When Ca₂(CN₂)F₂ (P2/m) is calculated with HSE06, the net magnetic moment μ is 0.00 μB per atom.